Task: estimate the r2SCAN+rVV10 result for CaSO<sub>4</sub>(001) [Cmcm] covered by TaB<sub>2</sub>(0001) [P6/mmm] (remark: this method failed a lab check: work of separation).
Answer: work of separation 0.721 J/m²

Task: estimate the r2SCAN+rVV10 result for LaAlO<sub>3</sub>(110) [Pm-3m] covered by Si<sub>3</sub>Ge(112) [P-4m2] [diamond structure (110)].
Answer: work of separation 1.99 J/m², shortest distance across 1.75 Å and interface dipole 2.52 eV

Q: What does r2SCAN+rVV10 give for ZnO(11-20) [P6<sub>3</sub>mc] covered by Re(10-11) [P6<sub>3</sub>/mmc] (remark: this method failed a lab check: work of separation)?
A: The work of separation is 2.57 J/m².

Q: What does r2SCAN+rVV10 give for Ru(0001) [P6<sub>3</sub>/mmc] covered by HfB<sub>12</sub>(111) [Fm-3m]?
A: The work of separation is 6.05 J/m², the shortest distance across is 2.14 Å and the contact potential is 1.04 eV.